Compound	Symmetry	Theory	Volume-specific absorption cross-section σ_abs/V of a small sphere in H₂O (400–700 nm) [μm²/μm³]	Volume-specific absorption cross-section σ_abs/V of a small sphere in H₂O (700–1350 nm) [μm²/μm³]
Ni3Fe	Pmmm	r²SCAN	12	4.2